When delafossite LaCuO2 (space group R-3m) (-1.2% biaxial strain in the (0001) plane) is calculated with rev-vdW-DF2, the computed min. direct gap is 2.738 eV.

When ordered Cd₀.₇₅Zn₀.₂₅Se₀.₇₅Te₀.₂₅ (space group Cm) (at 4.5 GPa) is calculated with PET-OMAD-S (machine-learned potential) (remark: without LO-TO splitting), the highest-frequency Γ mode without LO–TO splitting is 224 cm⁻¹.